Computed values

Task: estimate the r2SCAN result for the Mn-Co-Al compound MnCo<sub>6</sub>Al<sub>5</sub> [Cmmm, orthorhombic].
Answer: max. atomic moment 3.20 μ_B, μ<sub>0M</sub> 0.00 T, unsigned degree of spin polarisation at E<sub>F</sub> 0.00 % and ferromagnetic stabilization energy relative to the lowest competing magnetic order -10 meV per magnetic atom